DFT results

crystal	space group	theory	net magnetic moment μ [μB per atom]
OsSb2Se	P21/c	PBEsol	0.00
MnO$_4$Ti	P2$_1$/c, No. 14	HSE06	0.00